Computed values

crystal	symmetry	case	functional	remark	substitution energy [eV]
NaZr2VF11	C2/m	S substituting for F (site 4 of 5), 1 in 22	DFT-r2SCAN	-	4.26
GaMnLa$_3$S$_7$	P6$_3$	Se$_{\mathrm{S}}$ center (site 1 of 3), substitution level 1/14	DFT-HSE06	not the ground state	0.39
Ba2Nb5O9	P4/mmm	W substituting for Nb (5-fold site), 1 in 10	r2SCAN+SOC	doubtful: it includes the strain energy of another functional's geometry	2.16
Sn$_2$VMoS$_8$	P3m1	Br$_{\mathrm{S}}$ center (site 2 of 8), substitution level 1/32	SevenNet-l3i5 (machine-learned potential)	doubtful: it includes the strain energy of another functional's geometry	-0.39